1. Ca2Pd2ZnGa [Ibam]: r²SCAN interband imaginary permittivity ε″ at 0.5 eV 89, interband imaginary permittivity ε″ at 0.75 eV 53, interband imaginary permittivity ε″ at 1 eV 33, interband imaginary permittivity ε″ at 1.25 eV 21, interband imaginary permittivity ε″ at 1.5 eV 16, interband imaginary permittivity ε″ at 2 eV 11
2. La₃MgN [Pmmm]: r2SCAN+rVV10 g(EF) 0.98 per eV per atom
3. Nb₆Mo₅Ga [Immm]: r²SCAN electric field gradient Vzz at Ga 0.74 ×10²¹ V/m², electric field gradient asymmetry η at the gallium nucleus 0.30, magnitude of CQ(Ga) 3.05 MHz, highest ν_NQR(Ga) 1.55 MHz
4. CsCrI₃ [Pbcn]: r2SCAN+U+rVV10 shifted to the HSE06 gap RI (long-wavelength limit) 2.00, ε∞ 4.02, refractive index n (λ = 589 nm) 2.14, optical birefringence (λ → ∞) 0.023, birefringence value (Δn) at λ = 589 nm 0.122, photon energy at which the direct absorption coefficient reaches 1 μm⁻¹ 2.35 eV
5. KIr₂As₂ [I4/mmm]: r²SCAN Bader volume averaged over K sites 20.5 Å^3, Bader volume averaged over Ir sites 20.6 Å^3, Bader volume averaged over As sites 23.2 Å^3
6. chalcopyrite AgAlSe₂ [I4̄2d]: r²SCAN electric field gradient Vzz at Ag 4.51 ×10²¹ V/m², electric field gradient asymmetry η at the silver nucleus 0.00, electric field gradient Vzz at Al -0.08 ×10²¹ V/m², electric field gradient asymmetry η at the aluminum nucleus 0.00, magnitude of CQ(Al) 0.283 MHz, highest ν_NQR(Al) 0.085 MHz
7. Sr₂PdMoO₆ [C2/m]: r2SCAN shifted to the HSE06 gap RI (long-wavelength limit) 2.37, ε∞ 5.63, refractive index n (λ = 589 nm) 2.54, optical birefringence (λ → ∞) 0.237, birefringence value (Δn) at λ = 589 nm 0.316, photon energy at which the direct absorption coefficient reaches 1 μm⁻¹ 2.95 eV
8. YScW₂N₆ [C2/c]: r²SCAN conduction-band density-of-states effective mass 2.2 m0, effective density of states in the conduction band at room temperature 8.2e+19 cm^-3, energy offset of the second conduction band from the first 0.53 eV, mh 1.1 m0, hole DOS effective mass 1.7 m0, valence band effective density of states Nv at room temperature 5.3e+19 cm^-3
9. Tl₃PrTm₂Se₆ [C2/m]: r2SCAN+rVV10 electron effective mass 0.79 m0
10. EuZn₁₃ [Fm3̄c]: r2SCAN+U avg. spin mag. moment per Eu (own + induced) 7.16 Bohr magnetons
11. Sc₄SbSe₂S [P2/m]: r²SCAN electric field gradient Vzz at Sb 1.45 ×10²¹ V/m², electric field gradient asymmetry η at the antimony nucleus 0.58, magnitude of CQ(Sb) 19.1 MHz, highest ν_NQR(Sb) 5.41 MHz, electric field gradient Vzz at S -1.23 ×10²¹ V/m², electric field gradient asymmetry η at the sulfur nucleus 0.16
12. Mg₂TiGa [P4/mmm]: r²SCAN (remark: metallic, and in good metals electrons carry most of the heat) electronic thermal conductivity LσT at room temperature (Wiedemann–Franz) 38 W/m·K, K/μ 1.36, speed of sound (longitudinal) 6.04 km/s, transverse acoustic velocity 3.68 km/s, mean sound speed 4.06 km/s, Debye characteristic temperature 462 K, glass limit of κ_lat 1.1 W/m·K
13. RaGdAgTe₃ [Cmcm]: r2SCAN+rVV10 shifted to the HSE06 gap RI (long-wavelength limit) 2.79, ε∞ 7.80, refractive index n (λ = 589 nm) 3.17, optical birefringence (λ → ∞) 0.085, birefringence value (Δn) at λ = 589 nm 0.189, photon energy at which the direct absorption coefficient reaches 1 μm⁻¹ 1.77 eV
14. Eu₅Bi₃ [P6₃/mcm]: r2SCAN+rVV10 nearest-neighbour bond length d(Eu–Bi) 3.24 angstrom
15. C₁₆H₁₂N₂O₈Zn [Fdd2]: r2SCAN+rVV10 shifted to the HSE06 gap a-axis refractive index at 589 nm 1.53, real part of the refractive index for E ∥ b at 589 nm 1.91, refractive index along the c axis at 589 nm 1.89
16. KNaReCl6 [P-31c]: r2SCAN+rVV10 electric field gradient Vzz at Cl 15.3 ×10²¹ V/m², electric field gradient asymmetry η at the chlorine nucleus 0.13, magnitude of CQ(Cl) 30.1 MHz, highest ν_NQR(Cl) 15.1 MHz